First-principles data

Rh monomer on Mo(100) by transition-state theory on PBEsol (remark: the same calculation in r2SCAN+rVV10 missed its lab check on barriers; a lower route may have been missed) → surface-diffusion hop rate per path, lowest-barrier direction, 25 °C 1.6e-06 s⁻¹, surface-diffusion hop rate per path, lowest-barrier direction, 100 °C 0.0073 s⁻¹, surface-diffusion hop rate per path, lowest-barrier direction, 250 °C 110 s⁻¹, surface-diffusion hop rate per path, lowest-barrier direction, 400 °C 21000 s⁻¹
a single Ti adatom on Cu(100) by transition-state theory on r2SCAN+rVV10 (remark: this method missed its lab check on barriers) → surface-diffusion hop rate per path, lowest-barrier direction, 25 °C 1.3e+06 s⁻¹, surface-diffusion hop rate per path, lowest-barrier direction, 100 °C 2.5e+07 s⁻¹, surface-diffusion hop rate per path, lowest-barrier direction, 250 °C 7.4e+08 s⁻¹, surface-diffusion hop rate per path, lowest-barrier direction, 400 °C 4.9e+09 s⁻¹